Crystal, Space group, expt., Theory, R2SCAN gap without the coupling [eV]
K2CaThS4, P2/m, -, DFT-r2SCAN, 2.75
LiAcRuH6, P-6m2, -, DFT-r2SCAN, 0.22
AlHI, P-1, -, DFT-r2SCAN, 2.53
KLiSO4, P63, -, DFT-r2SCAN, 6.11
Ca2CeCl8, C2/m, -, DFT-r2SCAN, 1.01
AuInTe2, Pbcn, -, DFT-r2SCAN, 1.33
Na7O2At3, I4/mmm, -, DFT-r2SCAN, 2.25
KLiTeCl6, P312, -, DFT-r2SCAN, 3.27
C2H7NO2S, P21/c, -, DFT-r2SCAN, 6.27
Ge2Se3S, Cm, -, DFT-r2SCAN, 1.39
Tl2InGaBr6, R-3, -, DFT-r2SCAN, 1.65
caesium tin iodide, Pnma, -, DFT-r2SCAN, 0.82
MgZnTe2, P-4m2, -, DFT-r2SCAN, 2.15
Tl3Bi2SbTe6, C2/m, -, DFT-r2SCAN, 0.42
CsLiThO3, Cmcm, -, DFT-r2SCAN, 4.42
AgAlTeSe, Cc, -, DFT-r2SCAN, 1.71
LiCaP3O9, P-1, -, DFT-r2SCAN, 6.56
RbCaPS4, P21/m, -, DFT-r2SCAN, 3.06
C14H14IN3O3S, P-1, -, DFT-r2SCAN, 2.80
tricalcium magnesium disilicate, C2/c, -, DFT-r2SCAN, 5.77
RbNaTl2Br8, I-4, -, DFT-r2SCAN, 1.86
BaAg2SiTe2Se2, C2, -, DFT-r2SCAN, 0.43
HfO2, Pbca, "HfO2 (monoclinic, P21/c): band gap = 5.7 eV", DFT-r2SCAN, 4.56
C8H10O3, P-1, -, DFT-r2SCAN, 3.52